First-principles data

Formula; Functional; Remark; Hf_Ni defect formation energy (μ_Hf from solid Hf, μ_Ni from ferromagnetic bulk Ni) [eV]; Segregation energy ΔE_seg referenced to a like site 5.2 Å beneath the surface (negative values favour this site) [eV]
one Hf dopant atom occupying a lattice site in the surface plane of FM Ni(100); r2SCAN+rVV10 on rescaled rev-vdW-DF2 geometries; the same calculation in rev-vdW-DF2 missed its lab check on pure metals; -1.72; -0.84